Formula; Space group; Theory; Remark; Result
hexagonal Y2MnCo3; P6_3/mmc; DFT-r2SCAN; -; "maximum local magnetic moment 3.44 Bohr magnetons; μ0M 0.81 T; unsigned degree of spin polarisation at EF 38 %; E(lowest non-FM order) − E(FM) 41 meV per magnetic atom"
trigonal BaCa2; P-3m1; r2SCAN+rVV10; -; ΔEf 0.0 eV/atom
orthorhombic KCuVS3; Cmcm; DFT-r2SCAN; -; "density 3.49 g/cm³; signed distance to the hull of all other phases (positive above) 99 meV per atom; cohesion energy 4.06 eV/atom; N(EF) 0.37 per eV per atom"
tetragonal Co2SiSe4; I-4; r2SCAN+rVV10; -; "maximum local magnetic moment 2.26 Bohr magnetons; μ0M 0.00 T; E(lowest non-FM order) − E(FM) -118 meV per magnetic atom"
orthorhombic Ni3Se2S; Cmcm; r2SCAN linear response, Monte Carlo; -; T_N (linear response) 622 K
monoclinic Li3RuO4; P2/c; r2SCAN+rVV10; -; "density 4.41 g/cm³; cohesion energy 4.71 eV/atom"
tetragonal BaHo2ZnO5; I4/mcm; DFT-PBE; 4f moments left out; magnetic moment 0.0 μB/atom
CaHgBi; P63mc; DFT-r2SCAN; -; ΔEf -0.5 eV/atom